Calculated properties

FeSc2TaS6 in P63/mcm was studied in r2SCAN+rVV10, where its volumetric mass density equals 4.21 g cm⁻³, its signed distance to the hull of all other phases (positive above) equals 137 meV/atom, its cohesive energy Ec equals 5.47 eV/atom and its density of states at the Fermi level equals 0.30 per eV per atom.

Within r2SCAN, HfTi7 in Fm-3m is found to have a volumetric mass density of 5.90 g cm⁻³, a signed distance to the hull of all other phases (positive above) of 114 meV/atom, a cohesive energy Ec of 4.79 eV/atom and a density of states at the Fermi level of 1.48 per eV per atom.

BaYCuTe3 in Cmcm was studied in r2SCAN+rVV10, where its bulk elastic modulus equals 42 GPa.

Within r2SCAN, a (01-15) slab of Zr6MnRu3Al2O2 in R-3m is found to have a specific surface energy of 2.1 J m-2.